| Formula | Symmetry | System | Theory | Remark | Defect formation enthalpy ΔHf [eV] |
|---|---|---|---|---|---|
| Ba2Ta2O7 | Imma | neutral Ba vacancy (4-fold site), 44-atom cell, from the pure elements | TPSS | doubtful: it includes the strain energy of another functional's geometry | 8.39 |
| SnGeSSe | Pm, #6 | neutral sulfur antisite on the selenium site (S_Se) (next to 2 Ge and 1 Sn), 32-atom cell, chemical potentials of the pure elements | DFT-r2SCAN | doubtful: it includes the strain energy of another functional's geometry | -0.12 |
| CdHgSSe | Pmm2, #25 | neutral selenium antisite on the mercury site (Se_Hg), 32-atom cell, chemical potentials of the pure elements | DFT-PBEsol | - | 1.79 |
| Al4TaNb3O16 | Immm | neutral Nb-on-Al antisite (site 2 of 2), 24-atom cell, from the pure elements | DFT-PBE | doubtful: it includes the strain energy of another functional's geometry | 1.50 |
| filled skutterudite LaOs4As12 | - | neutral osmium antisite on the arsenic site (Os_As), 34-atom cell, chemical potentials of the pure elements | rev-vdW-DF2 | doubtful: it includes the strain energy of another functional's geometry | 2.50 |
| GeSi9C4 | Cm | neutral C vacancy (site 1 of 4), 42-atom cell, from the pure elements | DFT-PBEsol | - | 0.72 |
| Hg4SnGeSe8 | C2, #5 | neutral germanium antisite on the selenium site (Ge_Se) (site 1 of 4), 28-atom cell, chemical potentials of the pure elements | DFT-r2SCAN | doubtful: it includes the strain energy of another functional's geometry | 1.41 |
| Hf3ZrC2N2 | Pm | neutral Zr vacancy, 32-atom cell, from the pure elements | PET-OMat-S (machine-learned potential) | - | 4.89 |